DFT results

PBEsol on r²SCAN+rVV10 geometries run on isolated slab with 6 metal-atom layers built from bulk P42/nmc HfO2 in the (101) orientation, indexed on a 3.6 × 3.6 × 5.2 Å cell, bare, doped with 1 Ta for Hf and 1 N for O per 45 Å² cell, dopants in the outermost cation layer (remark: not checked against measurements; the doped film is only metastable) finished: solution energy (taking up monoclinic TaON and giving off monoclinic HfO2) = 0.262 eV per Ta, doping-induced shift of the dopant-side vacuum level relative to the far-side vacuum level = 0.06 eV
r²SCAN ΔSCF on HSE06 geometries run on Si4O5N2/Si(001), Si atom (bonded to 4 O at 1.59 to 1.77 Å; 1.8 Å from the defect's centre; 4.2 Å into the amorphous Si4O5N2 from the interface) at an N vacancy (charge +1; 3.0 Å into the amorphous Si4O5N2 from the interface) in a stack (remark: atoms' shifts narrowly missed their lab check; one small model of the interface; atoms move off their sites; the frozen core made Si's shifts 12% too large in test molecules) finished: XPS binding-energy shift of Si 2p from the same atom's defect-free value = 1.67 eV
ωB97X-D3(BJ) run on gaseous WCl4(NH2)⁻, triplet, anion of: amidotetrachlorotungsten finished: shortest W–Cl bond length (central atom to ligand) = 2.316 angstrom, max. central atom-ligand distance d(W-Cl) = 2.406 angstrom, tungsten–nitrogen distance = 1.912 angstrom, smallest ∠(Cl–W–Cl) = 91 deg, maximum Cl–W–Cl valence angle = 174 deg, Cl-W-N bond angle (min.) = 87 deg
ωB97M-V//ωB97X-D3(BJ) run on gaseous Ti(NMe2)(OH), name: (dimethylamido)(hydroxo)titanium finished: ΔE for cation relaxation from the neutral equilibrium structure = -0.18 eV, energy of the relaxed anion relative to the anion at the neutral geometry = -0.09 eV
DD-r²SCAN run on wurtzite GaN, antisite N on the Ga sublattice (N_{Ga}), total magnetic moment 0 μB for q = 0 and 1 μB for q = -1, metastable configuration at q = 0 finished: (0/-) charge transition level above the VBM = 2.34 eV, (0/-) charge transition level below the CBM = 1.35 eV
HSE06 on r²SCAN geometries run on amorphous oxide with a metal composition of In:Ga:Zn = 5:1:6, O atom (bonded to 1 In, 1 Ga and 1 Zn at 1.81 to 2.08 Å), non-defective cell, melt-quench realization 4 (remark: such values missed their lab check; a learned potential made the glass) finished: ¹⁷O NMR quadrupolar coupling parameter C_Q = 5.48 MHz
DFT-r2SCAN run on N(Ga)2(Al) dangling-bond defect near the interfaces of SiO2 with the polar faces of Al0.25Ga0.75N, 0.8 Å into the Al0.25Ga0.75N from interface 2, the N face, (000-1), of Al0.25Ga0.75N against SiO2, total charge 0, reaction: N• + H2 → N-H + H (remark: one path at one site in one model; not checked against measurements) finished: transition-state energy relative to the isolated neutral dangling bond and gas-phase H2 = 0.56 eV, energy of the reaction-path end point relative to the neutral dangling bond and H2 at infinite separation = -0.12 eV, reaction energy referenced to isolated reactants, with the products fully separated = -0.23 eV
r²SCAN+rVV10//rev-vdW-DF2 run on CH3C(O)CHCCH2/PtSi(011), Si-terminated, axes b < a < c (remark: the same calculation in rev-vdW-DF2 missed its lab check on binding energies) finished: adsorption free energy in the harmonic approximation at 200 °C and 10 Pa = -2.18 eV, adsorption free energy in the harmonic approximation at 300 °C and 10 Pa = -1.86 eV, adsorption free energy in the harmonic approximation at 400 °C and 10 Pa = -1.54 eV
r²SCAN+rVV10 run on bixbyite Y2O3(111) with a bridging hydroxyl coverage of 3.1 OH/nm², reaction O-H* + HfCl4 → O-HfCl3* + HCl (first ligand exchange), 1.94 nm² simulation cell (remark: this method missed its lab check on barriers; a barrierless path may exist; a lower path may exist; the saddle may be that of another motion) finished: E_a from the adsorbed state = 1.60 eV, transition-state energy relative to the separated reactants = -2.05 eV
harmonic transition-state theory on rev-vdW-DF2 run on the reaction CHC* → C2* + H* on Co/Si-terminated CoSi(100) precovered with 13.7 Si per nm², 1.17 nm² cell (remark: this method missed its lab check on clean surfaces' barriers) finished: lg(k_fwd/s⁻¹) at 200 °C = -5.2, lg(k_fwd/s⁻¹) at 300 °C = -2.0, lg(k_fwd/s⁻¹) at 400 °C = 0.3
ωB97M-V//ωB97X-D3(BJ) run on gas-phase dissociative electron attachment e⁻ + GeH2(OMe) → GeH2 + OCH3⁻ (remark: not checked against measurements) finished: thermochemical threshold at 0 K = 1.05 eV
PBEsol on HSE06 geometries run on low quartz (SiO2), vacancy–H complex (V_{O}–H_{i}), charge 0, spin 1/2, about C1 symmetry, nucleus: O with 2 Si at 1.62 to 1.64 Å, 1.64 Å from the atom with the most spin (remark: this charge is never the stable one) finished: ¹⁷O hyperfine coupling (A_xx + A_yy + A_zz)/3 = -50.0 MHz, anisotropic part b of the ¹⁷O hyperfine interaction (A∥ = a_iso + 2b) = -11.7 MHz, ¹⁷O quadrupole coupling constant = -4.49 MHz, site spin magnetisation (Voronoi-cell integration) = 0.073 electrons
optB88-vdW//r²SCAN+rVV10 run on AlN(0001) fully covered by NH2 and NH3 in a 3:1 ratio, one per top Al site, reaction N-H* + Ru(PhEt)(Et-chd) → N-Ru(Et-chd)(PhEt·H)* (Ru(PhEt)(Et-chd) = (1-ethyl-1,4-cyclohexadiene)(ethylbenzene)ruthenium), 1.00 nm² periodic slab model (remark: r2SCAN+rVV10 missed its lab check on barriers; a lower path may exist; crowded by its periodic images; the polar slab has an unscreened field) finished: activation barrier relative to the adsorbed state = 3.02 eV, transition-state energy relative to the separated reactants = 1.86 eV
r²SCAN+rVV10 run on AlN (wurtzite), B content 8.33% of cation sites, (0001) film, in-plane biaxial strain +1%, a single quasi-random Al44B4N48 configuration finished: ECN of Al = 4.0, mean bond length around Al = 1.892 angstrom, ECN of B = 4.0, mean bond length around B = 1.668 angstrom, ECN of N = 3.8, mean bond length around N = 1.860 angstrom
r²SCAN ΔSCF on r²SCAN+rVV10 geometries run on Cu(111) (clean surface), Si atom (in ISi; bonded to I, and to 3 Cu of the surface) of reacted SiI4 (split into ISi (on Cu) and 3 × I (on Cu)), θ = 1.14 nm⁻² (remark: its lab check passed, but had no case like this; other products may be lower) finished: Si 2p3/2 binding energy (referenced to the Fermi level, calibrated to one measured line) = 99.36 eV
HSE06 on r²SCAN geometries run on GaAs [F-43m], Zn_i at the 90° As-core Shockley partial, Burgers vector 1/6⟨112⟩, line along ⟨110⟩, glide plane (111), core structure: glide set, with the double-period reconstruction, one defect per 16.0 Å of line (remark: not checked against measurements; includes the potential of a charged line, which depends on the cell) finished: ε(0/-2) − E_VBM,bulk at the core = 0.37 eV
DFT (LDA) run on a 5-layer stack of MoS2 in AbA CaC BcB CbC BcB stacking, sites lettered from the bottom, anions in capitals (remark: not checked against measurements) finished: average electrostatic potential at the atoms of layer 2 relative to those of layer 1 (layers numbered from the bottom) = 96.0 mV, average electrostatic potential at the atoms of layer 3 relative to those of layer 2 (layers numbered from the bottom) = 80.7 mV, average electrostatic potential at the atoms of layer 4 relative to those of layer 3 (layers numbered from the bottom) = -0.7 mV, average electrostatic potential at the atoms of layer 5 relative to those of layer 4 (layers numbered from the bottom) = -12.9 mV
r²SCAN+rVV10 run on MFM capacitor at 0 V (ferroelectric: tetragonal P4mm PbTiO3 (001), both electrodes: Pt (001)), 17 cation planes thick, ending in TiO2, fcc Pt strained to fit the film, abrupt single-domain model, with Zr in place of all the outermost cations at its top interface, polarized toward the top interface, planes counted from the interface that the polarization points away from (remark: not checked against measurements) finished: out-of-plane polar off-centering of cations relative to anions in cation plane 13 = 0.38 angstrom, out-of-plane polar off-centering of cations relative to anions in cation plane 14 = 0.55 angstrom, out-of-plane polar off-centering of cations relative to anions in cation plane 15 = 0.38 angstrom, out-of-plane polar off-centering of cations relative to anions in cation plane 16 = 0.55 angstrom, out-of-plane polar off-centering of cations relative to anions in cation plane 17 = 0.69 angstrom
B2GP-PLYP-D3(BJ)//ωB97X-D3(BJ) run on gas-phase dissociative electron attachment e⁻ + Ni(acac)2 → Ni(acac) + acac⁻, acac: acetylacetonato (remark: not checked against measurements; a ground state's spin is unsure) finished: thermochemical threshold at 0 K = 0.44 eV
ωB97M-V//ωB97X-D3(BJ) run on electron-induced breakup of a free CF3CH2OH molecule into structurally rearranged OCH2CF3⁺, a neutral hydrogen atom and 2 outgoing electrons, parent molecule: 2,2,2-trifluoroethanol finished: thermochemical threshold at 0 K = 12.25 eV
transition-state theory on HSE06-D3(BJ)//r²SCAN+rVV10 run on amorphous Al2O3 slab terminated by 7.2 F per nm², reaction F* + HfCl4 → Cl* + HfFCl3, 10 Pa gas pressure, 1.11 nm² cell (remark: r2SCAN+rVV10 missed its lab check on sticking probabilities; a higher saddle may lie on the way; a lower path may exist; includes a rearrangement of the surface; one patch of a glass that a learned potential made; other bonds change too; the saddle may be that of another motion; the slab has a lower form; with estimated vibrations) finished: log₁₀ of the net reaction rate per surface site (s⁻¹) at 150 °C, side reactions ignored = 0.0, log₁₀ of the net reaction rate per surface site (s⁻¹) at 250 °C, side reactions ignored = 3.2, log₁₀ of the net reaction rate per surface site (s⁻¹) at 350 °C, side reactions ignored = 3.8, log₁₀ of the net reaction rate per surface site (s⁻¹) at 450 °C, side reactions ignored = 3.5
r²SCAN+rVV10 run on bare TiN(100), reaction HfCl4 → HfCl3* + Cl* at a full inhibitor layer of acetylacetone (enol) (bound by Hacac → C5H7O2* + ½ H2; 3.4 per nm²), 1.78 nm² cell (remark: not checked against measurements) finished: final-state energy with products adsorbed, relative to reactants at infinite separation = -0.03 eV
harmonic transition-state theory on r²SCAN+rVV10//rev-vdW-DF2 run on the reaction AlCl3* + CuCl* → AlCl4* + Cu* on Al-terminated θ-CuAl2(001) (remark: the same calculation in rev-vdW-DF2 missed its lab check on barriers; the surface itself rearranges) finished: log10 of the site-normalized forward rate constant in s⁻¹ at unit coverages, 200 °C = 4.9, log10 of the site-normalized forward rate constant in s⁻¹ at unit coverages, 300 °C = 6.2, log10 of the site-normalized forward rate constant in s⁻¹ at unit coverages, 400 °C = 7.1, log10 of the backward rate constant in site⁻¹ s⁻¹ at 300 °C and unit coverages = 5.4
CCSD(T)//ωB97X-D3(BJ) run on e + POI → I + PO+ + 2e (dissociative ionization, gas phase) (remark: not checked against measurements) finished: thermochemical threshold at 0 K = 10.60 eV